Q: What does HSE give for monoclinic La<sub>4</sub>PdPSeS [P2/m]?
A: The polycrystalline P-wave velocity is 4.413 km/s, the polycrystalline transverse sound velocity is 2.380 km/s and the θ<sub>D</sub>^el is 262.5 K.

Task: estimate the MACE-MPA-0 (machine-learned potential) result for cubic Cs<sub>2</sub>OsCl<sub>6</sub> [Fm-3m].
Answer: polycrystalline P-wave velocity 1.887 km/s, polycrystalline transverse sound velocity 1.059 km/s and θ<sub>D</sub>^el 109.0 K

Q: What does PET-OMat-S (machine-learned potential) give for cubic SnZn<sub>3</sub>S<sub>4</sub> [P-43m] (remark: doubtful: the cell is unstable against strain in DFT)?
A: The polycrystalline P-wave velocity is 4.171 km/s, the polycrystalline transverse sound velocity is 1.534 km/s and the θ<sub>D</sub>^el is 181.1 K.

Q: What does MACE-MPA-0 (machine-learned potential) give for MnTiF6 [Fm-3m]?
A: The polycrystalline P-wave velocity is 6.709 km/s, the polycrystalline transverse sound velocity is 3.099 km/s and the θ<sub>D</sub>^el is 409.7 K.

Task: estimate the GGA-PBEsol result for orthorhombic Fe<sub>3</sub>N<sub>2</sub> [Pnma].
Answer: polycrystalline P-wave velocity 7.157 km/s, polycrystalline transverse sound velocity 3.760 km/s and θ<sub>D</sub>^el 620.3 K

Task: estimate the GGA-PBEsol result for monoclinic ordered Y<sub>3</sub>Mg<sub>0.5</sub>Zn<sub>1.5</sub>Ga [Cm].
Answer: polycrystalline P-wave velocity 4.519 km/s, polycrystalline transverse sound velocity 2.549 km/s and θ<sub>D</sub>^el 299.1 K

Task: estimate the r²SCAN result for orthorhombic Mn<sub>2</sub>PtCu [F222] (remark: not the ground state).
Answer: polycrystalline P-wave velocity 4.477 km/s, polycrystalline transverse sound velocity 2.291 km/s and θ<sub>D</sub>^el 315.8 K

Q: What does GGA-PBEsol give for orthorhombic CoNiInSb [Pmma]?
A: The polycrystalline P-wave velocity is 4.667 km/s, the polycrystalline transverse sound velocity is 2.356 km/s and the θ<sub>D</sub>^el is 307.5 K.

Task: estimate the GGA-PBEsol result for Zr3Sc3Sn2 [Fmmm].
Answer: polycrystalline P-wave velocity 4.791 km/s, polycrystalline transverse sound velocity 2.530 km/s and θ<sub>D</sub>^el 302.8 K

Q: What does PET-MAD-S 1.6 (machine-learned potential) give for cubic Ra<sub>2</sub>PbTeO<sub>6</sub> [Fm-3m]?
A: The polycrystalline P-wave velocity is 4.225 km/s, the polycrystalline transverse sound velocity is 2.016 km/s and the θ<sub>D</sub>^el is 262.3 K.

Q: What does HSE03 give for Ti3V3Pt2 [R32]?
A: The polycrystalline P-wave velocity is 6.015 km/s, the polycrystalline transverse sound velocity is 3.338 km/s and the θ<sub>D</sub>^el is 453.4 K.

Task: estimate the r²SCAN result for Sn3Si2GeN8 [Cm].
Answer: polycrystalline P-wave velocity 7.745 km/s, polycrystalline transverse sound velocity 4.328 km/s and θ<sub>D</sub>^el 645.3 K

Task: estimate the PET-MAD-S 1.6 (machine-learned potential) result for fluorite-type RaF<sub>2</sub>.
Answer: polycrystalline P-wave velocity 3.516 km/s, polycrystalline transverse sound velocity 1.755 km/s and θ<sub>D</sub>^el 207.7 K

Task: estimate the r²SCAN result for VMo3Ru12 [Imm2].
Answer: polycrystalline P-wave velocity 6.738 km/s, polycrystalline transverse sound velocity 3.712 km/s and θ<sub>D</sub>^el 513.0 K

Task: estimate the PET-OMat-S (machine-learned potential) result for monoclinic InAl<sub>2</sub>Ga<sub>3</sub>PAs<sub>5</sub> [Cm].
Answer: polycrystalline P-wave velocity 4.966 km/s, polycrystalline transverse sound velocity 2.870 km/s and θ<sub>D</sub>^el 328.3 K

Q: What does PET-OMat-S (machine-learned potential) give for monoclinic In<sub>3</sub>AlGa<sub>2</sub>N<sub>5</sub>As [Cm]?
A: The polycrystalline P-wave velocity is 5.451 km/s, the polycrystalline transverse sound velocity is 2.882 km/s and the θ<sub>D</sub>^el is 386.1 K.